First-principles data

crystal  symmetry  theory  net magnetic moment [μB/atom]
FeTa3N6  P1  r2SCAN meta-GGA  0.09